Computed values

SCAN gives c-boron nitride a frequency of the q = 0 transverse optical mode of 1047 cm^-1. Measurements on it find a zone-centre TO phonon of 1054.7 cm⁻¹ (cubic, zinc blende, 298 K, Raman scattering).